First-principles data

Crystal  Symmetry  System  Functional  Sb isomer shift relative to InSb [mm/s]  e²qQ for Sb [mm/s]  Electric field gradient Vzz at Sb [×10²¹ V/m²]  Asymmetry parameter η of the Sb EFG tensor
CaNi4Sb12  Im-3  121Sb Mössbauer spectrum  r2SCAN  -1.80  3.84  -8.77  0.58